Simulation summary

1. monoclinic Al6MoTi [C2/m, monoclinic], (010) slab, 9.5-Å-thick slab: DFT (LDA) (remark: doubtful: it includes the strain energy of another functional's geometry) specific surface energy 2.1 J/m2
2. hexagonal Au2La [P6/mmm, hexagonal], (10-11) slab, 13.5-Å-thick slab: PET-OMAD-S (machine-learned potential) specific surface energy 0.7 J/m2
3. beta-tin Si [I41/amd], (001) surface, 7.9 Å film: WC (remark: doubtful: it includes the strain energy of another functional's geometry) specific surface energy 1.0 J/m2; vs lab value: Si (Fd-3m): surface energy 1.23 J/m² ({111} implied)
4. trigonal AlInN2 [P3m1, trigonal], (11-20) slab, 5.0-Å-thick slab: PET-MAD-S 1.6 (machine-learned potential) specific surface energy 1.7 J/m2
5. orthorhombic In2PtSr [Cmcm, orthorhombic], (001) slab, 15.7-Å-thick slab: MACE-MPA-0 (machine-learned potential) specific surface energy 0.7 J/m2
6. theta-CuGa2 [P4/mmm], (001) surface, 11.5 Å film: DFT (PBEsol) specific surface energy 1.1 J/m2
7. tetragonal Pt3W [I4/mmm, tetragonal], (100) slab, 9.8-Å-thick slab: DFT (PBEsol) (remark: doubtful: it includes the strain energy of another functional's geometry) specific surface energy 2.8 J/m2
8. fluorite-type Ga2Pt [Fm-3m, cubic], (110) slab, 10.5-Å-thick slab: DFT (PBE) (remark: doubtful: it includes the strain energy of another functional's geometry) specific surface energy 0.9 J/m2